crystal; space group; system; functional; remark; electron-phonon resistivity at 300 K [μΩ cm]
Hf4CN3; No. 139; -; DFT (r2SCAN); -; 13.8
Ti4SeS; No. 187; at the lattice parameters of Hf4SeS; DFT-PBEsol; doubtful; 149.8
AuCu2Zn; I-4m2; -; DFT-PBEsol; -; 4.1
Ti2ZrSi6; No. 21; -; DFT-PBEsol; -; 17.0
InTi2Hf; No. 47; -; DFT-PBEsol; -; 53.7
HfTi2C; No. 194; -; DFT-PBEsol; -; 40.9
Au5MgSr; No. 119; -; DFT (r2SCAN); -; 22.9
Sn4NiIr; No. 123; at the lattice parameters of CoNiSn4; DFT (r2SCAN); -; 9.5
In4Ag2Ti; No. 123; -; DFT-PBEsol; -; 22.3
HfZr2AlC4; Pmmm; -; DFT-PBEsol; -; 26.8
SnZr2Zn; No. 139; at the lattice parameters of MgZr2Sn; DFT (r2SCAN); -; 24.6
CuMoVTi; No. 216; -; DFT (r2SCAN); -; 38.0
NiPdGe; No. 129; uniaxial strain ε = +0.5% along [001]; DFT-PBEsol; -; 12.1
SnAu2Pd2; No. 139; at the lattice parameters of Pd2Au2Al; DFT (r2SCAN); -; 6.0
TiHf2N2; No. 160; at the lattice parameters of Hf2ZrN2; DFT-PBEsol; -; 151.3
Ni4AgW; No. 216; -; DFT (r2SCAN); -; 47.9
SnPtIrSc; No. 119; -; DFT-PBEsol; -; 27.6
Pt3Y2Ca; No. 123; -; DFT (r2SCAN); -; 8.4
AlPd5Ge; No. 123; at the lattice parameters of Pd5SnGe; DFT (r2SCAN); -; 13.8
VTi2HfN4; No. 156; -; DFT-PBEsol; -; 57.9
Ta6CN2; No. 149; -; DFT-PBEsol; -; 21.5
W3TiCN3; No. 187; -; DFT (r2SCAN); -; 17.6
MoTa4; No. 87; -; DFT (r2SCAN); -; 20.0
RuW4NbC6; No. 187; -; DFT (r2SCAN); -; 45.2